DFT results

formula	space group	system	theory	remark	result
SrCaMg4Si2Sn2	Amm2	on the lattice of SrCaMg4Ga2Sn2	DFT (r2SCAN)	-	average distance from each atom to its closest neighbor 2.875 Å; average distance from the Si site to its 5 nearest neighbors 2.739 Å
Se2S	C2	+0.5% biaxial strain in the (010) plane	rVV10	doubtful: it relaxed to a cell whose proportions differ from the given one's by over 8%	wavenumber of the lowest-lying optical phonon at the Brillouin zone centre (negative if imaginary) 117.7 cm-1